DFT results

Compound	Case	Functional	Remark	Infrared intensity (per cell, field normal to the surface) [km/mol]
low-cristobalite SiO2(101) (single-silanol coverage: 4.9 nm⁻²)	band of the antisymmetric Mo-Cl stretch of Cl bonded to Mo (one mode per cell) at the reacting site after the step O-MoCl4* + N2H4 → O-MoCl3(NHNH2)* + HCl (earlier: MoCl5 binds at O-H and loses Cl as HCl), supercell cross-section 1.6 nm²	GGA-PBEsol	not checked against measurements; the product may have lower forms	2.0